First-principles data

DFT-PBEsol predicts that B diffusion in bulk Ir (remark: the same calculation in r2SCAN missed its lab check) has an interstitial B hop barrier of 2.50 eV. RPBE predicts that B diffusion along the Σ5 (001) twist grain boundary in bcc W (remark: the same calculation in r2SCAN missed its lab check) has an interstitial B migration energy along [310] of 2.01 eV and an interstitial B migration energy along [-130] of 1.99 eV. RPBE predicts that B diffusion along the symmetric tilt grain boundary of hcp Ru with boundary plane (11-23) and tilt axis [1-100] (remark: the same calculation in r2SCAN missed its lab check) has an interstitial B migration energy along [1-100] of 1.21 eV and an interstitial B migration energy along [11-2-2] of 1.49 eV. RPBE gives B diffusion along the Σ7 (321)[-111] symmetric tilt grain boundary in bcc Mo (remark: the same calculation in r2SCAN missed its lab check) an interstitial B migration energy along [-111] of 0.74 eV and an interstitial B migration energy along [1-45] of 3.21 eV. DFT (r2SCAN) predicts that B diffusion along the coincidence interface of Cu(111) with Ta-terminated WC-type TaN(0001) (matched at 4:3 surface cells, rotated by 30°, TaN strained by -0.6% and -0.6%) (remark: this method missed its lab check; an idealized interface; may depend on the cell's width) has an interstitial B migration energy along [-101] of 0.45 eV and an interstitial B migration energy along [1-21] of 0.45 eV. DFT (r2SCAN) predicts that B diffusion in bulk Rh (remark: this method missed its lab check) has an interstitial B hop barrier of 2.17 eV.